Computed values

crystal & symmetry & case & theory & remark & result \\
\hline
dissociation of SiBr₄* into SiBr₃* and Br* on the Si-terminated TiSi(210) surface (lattice parameters b < c < a) & - & - & harmonic transition-state theory on optB88-vdW//rev-vdW-DF2 & the same calculation in rev-vdW-DF2 missed its lab check on barriers; the saddle is mainly another motion than the bond's breaking & log10 of the forward rate constant in s⁻¹ at 200 °C 10.8; log10 of the forward rate constant in s⁻¹ at 300 °C 11.1; log10 of the forward rate constant in s⁻¹ at 400 °C 11.3; log10 of the reverse rate constant in s⁻¹ at 300 °C, per site at unit coverages -7.0; log10 of the reaction probability per gas-surface collision at 300 °C 0.0 \\
dissociation step HI(a) → H(a) + I(a) on Ni₂Si(100) (δ phase, Ni termination, b < a < c) & - & - & rev-vdW-DF2 & not checked against measurements & reaction energy relative to isolated adsorbed species, without coadsorbate interactions -1.50 eV \\
3-atom Ru cluster on the bare RuO₂(110) surface & - & most stable structure located, not reacted with the substrate & r2SCAN+rVV10 & this method missed its lab check; rests on an intact structure that is metastable against reacting with the surface; the slab's magnetism may be an artefact & energy released per atom when isolated adatoms aggregate into the cluster (positive if exothermic) 1.07 eV; binding energy of one atom to the rest of the adsorbed cluster, relative to an isolated adatom (positive if bound) 1.68 eV; per-atom energy with the bulk metal as zero 2.02 eV; cohesive energy per atom of the adsorbed cluster, including its bonding to the surface, vs. free atoms (positive = bound) 4.65 eV \\
CO overlayer on tetragonal MoSi₂(112) with Si termination & - & 1.24 nm² surface supercell & optB88-vdW//rev-vdW-DF2 & not checked against measurements; at best metastable in rev-vdW-DF2; lies above a mixture of thinner and denser layers in rev-vdW-DF2 & average adsorption energy per adsorbate at a coverage of 12.9 nm⁻² (negative if bound) -0.38 eV \\
α-GaN & - & Ga-site Ge (GeGa), charge-state-specific ground-state geometry & DD-r2SCAN & not checked against measurements & lowest principal value of the elastic dipole tensor for q = +1, EF = E_VBM (positive = expansive) -3.0 eV; middle eigenvalue of the elastic dipole tensor, charge state +1, EF at the valence band maximum (positive for lattice expansion) -0.2 eV; largest elastic dipole eigenvalue at charge +1, Fermi energy at the valence-band maximum (positive if the lattice expands) -0.2 eV \\
gaseous ZnMe(GeH3) & - & name: (germyl)(methyl)zinc & binary-encounter-Bethe (BEB) theory on Hartree-Fock orbitals with an ωB97M-V threshold & not checked against measurements & total electron ionization cross section at 70 eV 10.6 Å²; total electron ionization cross section at 100 eV 10.1 Å²; total electron ionization cross section at 200 eV 7.97 Å²; total electron ionization cross section at 500 eV 4.82 Å²; total electron ionization cross section at 1000 eV 3.00 Å² \\
Ni4/Co(0001) & - & most stable of the structures adsorbed flat & RPBE & - & closest Ni···Ni contact within the cluster 2.45 Å; shortest distance to a surface Co atom 2.36 Å; Σq_Bader over the cluster atoms -0.19 e; total Hirshfeld spin moment of the cluster 3.6 μ_B; adhesion energy relative to the free cluster frozen in its supported geometry (positive = bound) 7.70 eV \\
SiF₂ on the Ru/Si-terminated CsCl-type RuSi(110) surface & - & - & r2SCAN+rVV10//rev-vdW-DF2 & the same calculation in rev-vdW-DF2 missed its lab check on binding energies & harmonic Gibbs free energy of adsorption at 10 Pa and 200 °C -1.44 eV; harmonic Gibbs free energy of adsorption at 10 Pa and 300 °C -1.19 eV; harmonic Gibbs free energy of adsorption at 10 Pa and 400 °C -0.94 eV \\
α-quartz SiO2 & P3221 & Sb on Si's site, in its lowest form at each charge & HSE06 hybrid DFT & the supercell may bias an open shell's anisotropy; not checked against measurements & algebraically smallest eigenvalue of Pij, the elastic dipole tensor, in the 0 charge state (positive if the crystal expands) 0.1 eV; intermediate eigenvalue of the elastic dipole tensor in charge state 0 (positive for lattice expansion) 1.4 eV; largest eigenvalue of the defect force-dipole tensor at charge 0 (positive when the defect expands the lattice) 8.8 eV \\
gaseous SnH2(NMe2) & - & name: (dimethylamido)dihydridotin & ωB97M-V//ωB97X-D3(BJ) & - & energy of the optimised anion relative to the vertically formed anion -0.59 eV \\
wurtzite GaN with Zn on 16.7% of the cation sites and Nb on 8.33% of the cation sites & - & stress-free, one quasi-random Ga36Zn8Nb4N48 cell & DFT (PBEsol) & the same calculation in r2SCAN+rVV10 missed its lab check & ion-clamped dielectric constant perpendicular to c 6.54; ε∞ parallel to c 6.80 \\
the reaction MoCp2* → Mo(cyclo[CCHCHCHCH])(Cp)* + H* on Mo(321) & - & - & rev-vdW-DF2 & this method missed its lab check & activation energy (Ea) relative to the adsorbed reactant state 0.50 eV \\
Ca-doped polar orthorhombic ZrO₂ (Pca2₁) with Ca on 3.12% of cation sites and charge-compensating vacancies on 1.56% of O sites & - & biaxially strained (-2%) (111) film, single Zr₃₁CaO₆₃ SQS, coherent polarization reversal, O-crossing path through Pbcm (cation planes traversed) & r2SCAN+rVV10 & - & average anion displacement relative to the cations 0.674 Å; path-averaged dynamical charge of the anion -2.00 e \\
the first intermediate in the aqueous cleavage of the Si-Si bond of SiH2(OH)-Si(SiH3)3 (a cluster model of silicon) by HF & - & 3 further explicit waters, etchant at 1 mol/L, associative path; at this point: adduct & ωB97M-V/SMD//B3LYP-D4 & - & bond order (Wiberg) of the Si–Si linkage to the departing fragment 0.89; partial charge on the central Si from IAO population analysis 1.01 e; IAO partial charge of the leaving silicon atom -0.24 e; WBI(Si–F, new bond) 0.36 \\
w-Al₀.₇₅Sc₀.₂₅N with 8.33% P on the anion sublattice & - & stress-free, Al₃₆Sc₁₂P₄N₄₄ SQS supercell, one configuration & r2SCAN+rVV10 & - & Q_Bader(Al), mean 2.48 e; Q_Bader(Sc), mean 1.88 e; Q_Bader(N), mean -2.35 e; Q_Bader(P), mean -2.14 e \\
amorphous InGaZnO₄ quenched at 270 K/ps & - & Zn atom (bonded to 4 O; 3.61 Å from the defect) at an O vacancy (charge +2; the missing O was bonded to 1 In and 2 Ga; nearest metals Ga at 1.6 Å, Ga at 2.1 Å, In at 2.3 Å, In at 3.3 Å and Zn at 3.6 Å) & LAK on r2SCAN geometries & such values missed their lab check; a learned potential made the glass; includes a lasting rearrangement of the glass & C_Q(⁶⁷Zn) 20.7 MHz \\
Sn substituting for Te in free-standing monolayer 2H-MoTe₂ & - & - & r2SCAN+rVV10 with spin–orbit coupling & such values missed their lab check & (+1/0) charge transition level above the VBM -0.20 eV; (+1/0) charge transition level below the CBM 1.23 eV; (+1/0) charge transition level relative to the vacuum level -5.14 eV; (0/-1) charge transition level above the VBM 0.62 eV; (0/-1) charge transition level below the CBM 0.42 eV; (0/-1) charge transition level relative to the vacuum level -4.33 eV \\
gas-phase dissociative ionization e⁻ + MoCp2H → MoCpH + Cp⁺ + 2 e⁻ & - & - & ωB97M-V//ωB97X-D3(BJ) & not checked against measurements; a ground state's spin is unsure & thermodynamic threshold energy at 0 K 13.25 eV \\
bare tungsten(110) & - & reaction [C2H3O2]* + Mo(cht)(CO)3 → [C2H3O2]Mo(cht)(CO)2* + CO (Mo(cht)(CO)3 = tricarbonyl(cycloheptatriene)molybdenum) at a full inhibitor layer of acetic acid (bound by AcOH → C2H3O2* + ½ H2; 7.4 per nm²), 1.48 nm² surface unit cell & r2SCAN+rVV10 & not checked against measurements & ΔE_rxn (separated reactants → adsorbed products) 0.91 eV; reaction energy between isolated reactants and isolated products 1.08 eV \\
monoclinic HfZrO₄ (hafnium zirconium oxide) & Pc, no. 7 & Hf-site Ti (TiHf), polar orthorhombic phase, Hf and Zr in alternate (001) planes, charge +2, spin 1, about C1 symmetry, nucleus: O with 1 Ti at 2.08 Å, 1 Hf at 2.14 Å, 1 O at 2.24 Å and 1 Zr at 2.34 Å, 2.59 Å from the atom with the most spin & HSE06 hybrid DFT & a lower, rearranged state exists & isotropic part of the ¹⁷O hyperfine tensor -34.2 MHz; ¹⁷O axial hyperfine parameter b with A∥ = a + 2b -38.8 MHz; electric quadrupole interaction constant eQV_zz/h of O-17 -6.94 MHz; η 0.17; spin-up minus spin-down electron count in the atom's Voronoi cell 0.541 electrons; spin-up minus spin-down s occupation in the atom's PAW sphere 0.012 electrons \\
reaction IrCp(CO)2(g) + 4 AlH(CH3)2(g) → IrAl(s) + AlCp(g) + 2 Al(CH3)3(g) + 2 CO(g) + H2(g) + 2 CH4(g) & - & - & r2SCAN+rVV10//rev-vdW-DF2 & this method missed its lab check, putting depositions too far uphill & electronic reaction energy ΔEr -3.24 eV; reaction free energy ΔG(T = 200 °C, pi = 1 bar for each gas) -4.45 eV; reaction free energy ΔG(T = 300 °C, pi = 1 bar for each gas) -4.72 eV; reaction free energy ΔG(T = 400 °C, pi = 1 bar for each gas) -4.99 eV \\
cyclo[C(CH₂CH₃)(SiI₃)CHCHCHCH](ad) → C2H5C5H4(ad) + SiI₃(ad) step on the Si termination of IrSi(011) (unit cell with b < a < c) & - & - & rev-vdW-DF2 & this method missed its lab check & activation energy (Ea) relative to the adsorbed reactant state 1.06 eV; transition-state level on the energy profile, with the gas-phase reactant as zero -0.85 eV \\
gas-phase abstraction Rh(C2H4)2(acac) + CH3 → Rh(CH3C(O)CHC(CH2)O)(C2H4)2 + CH4 & - & acac: acetylacetonate & r2SCAN-D4//ωB97X-D3(BJ) & the same calculation in ωB97M-V missed its lab check on transition metals' reaction enthalpies & ΔrH(298 K) -48.5 kJ mol⁻¹ \\
zinc-blende GeSi & F-43m & Li on Ge's site & DD-RSH-CAM & not converged with the cell's size; a charge may not be stable & 300 K emission peak width (FWHM) for capture of a VBM hole by the -2 charge state 0.18 eV \\